First-principles data

Crystal  Space group  System  Method  Remark  Formation energy E_f [eV]
HfV6P4  P-6m2  neutral P vacancy (6-fold site), 33-atom cell, from the pure elements  DFT-r2SCAN  -  3.67
Sr-Ir-Cu-Ga compound Sr₂Ir₃CuGa₄  P-4m2  Hᵢ[0] center, 30-atom cell, μi = μi(pure element)  DFT-HSE06  doubtful: it includes the strain energy of another functional's geometry  0.02
Ag-Sn-Bi compound Ag₄SnBi  F-43m  Hᵢ[0] center, 24-atom cell, μi = μi(pure element)  PET-MAD-S 1.6 (machine-learned potential)  -  0.39
Y3Pd2  P4/mbm  neutral Y interstitial, 30-atom cell, Pd-rich  DFT-HSE06  doubtful: it includes the strain energy of another functional's geometry  3.82
ScZn3AlO6  R3m  neutral O vacancy (site 6 of 6), 33-atom cell, from the pure elements  r2SCAN+rVV10  -  6.01
ordered ZnS₀.₅Te₀.₅  R3m  V_{Zn}[0] center (next to 3 S and 1 Te), 32-atom cell, μi = μi(pure element)  PET-OMat-S (machine-learned potential)  -  2.14
CdZn2S3  R3m  neutral S interstitial, 24-atom cell, from the pure elements  DFT (LDA)  doubtful: it includes the strain energy of another functional's geometry  1.19
caesium arsenide  P6₃cm  V_{As}[0] center, 24-atom simulation cell, Cs-rich chemical potentials  DFT-r2SCAN  -  1.02
ordered Ba₀.₈Sr₀.₂Te  R-3m  Fᵢ[0] center, 30-atom cell, μi = μi(pure element)  PBEsol+D3(BJ)  doubtful: it includes the strain energy of another functional's geometry  -3.02
ordered Sn₀.₃₇₅Ge₀.₄₃₇₅Si₀.₁₈₇₅  Pm  Siᵢ[0] center, 32-atom cell, μi = μi(pure element)  DFT (LDA)  doubtful: it includes the strain energy of another functional's geometry  2.01
In3Ga5Se5S3  P3m1  neutral Se vacancy (site 1 of 5), 64-atom cell, from the pure elements  DFT (LDA)  doubtful: it includes the strain energy of another functional's geometry  3.01
Ga₅Al₂As₃Sb₄  Imm2  As_{Sb}[0] center (next to 1 Al and 3 Ga), 28-atom cell, μi = μi(pure element)  DFT (LDA)  doubtful: it includes the strain energy of another functional's geometry  -0.29
francium copper sulfide (FrCu₃S₂)  P-3m1  V_{Fr}[0] center, 36-atom cell, μi = μi(pure element)  r2SCAN+D3(BJ)-ATM  -  3.51
Y5NiPb3  P63/mcm  neutral Y-on-Pb antisite, 36-atom cell, from the pure elements  optB88-vdW  doubtful: it includes the strain energy of another functional's geometry  2.32
Ca₂AsH  Cmcm  Hᵢ[0] center, 32-atom cell, μi = μi(pure element)  DFT-HSE06  doubtful: it includes the strain energy of another functional's geometry  1.61
La₆PtSe₃S₂  P-1  V_{La}[0] center (next to 2 Pt, 1 S and 3 Se), 36-atom cell, μi = μi(pure element)  DFT-r2SCAN  -  3.18
Ti₃Ir₂NiInAl₂  Amm2  V_{Ti}[0] center (site 1 of 2), 27-atom cell, μi = μi(pure element)  DFT-r2SCAN  -  3.43
B2NP  R3m  neutral B vacancy (site 1 of 4), 32-atom cell, from the pure elements  DFT-r2SCAN  -  2.73
La-Zn-In compound La₂ZnIn  P4/mmm  In_{Zn}[0] center, 32-atom cell, μi = μi(pure element)  DFT-r2SCAN  -  -0.52
Mg3TiRh4  R-3m  neutral Mg vacancy (next to 6 Mg and 8 Rh), 32-atom cell, from the pure elements  TM  doubtful: it includes the strain energy of another functional's geometry  3.54
Sc-Ir-Co compound Sc₄IrCo₂  R-3m  V_{Co}[0] center, 28-atom cell, μi = μi(pure element)  r2SCAN+rVV10  -  0.52
scheelite-type YVO4  I41/a  neutral V-on-Y antisite, 24-atom cell, from the pure elements  AM05  doubtful: it includes the strain energy of another functional's geometry  6.08
cadmium mercury zinc selenide (CdHgZnSe₃)  P3m1  Se_{Hg}[0] center (site 1 of 2), 36-atom cell, μi = μi(pure element)  WC  doubtful: it includes the strain energy of another functional's geometry  1.69
ordered In₀.₃₇₅Ga₀.₆₂₅P  Amm2  Liᵢ[0] center, 32-atom cell, μi = μi(pure element)  DFT-r2SCAN  -  0.64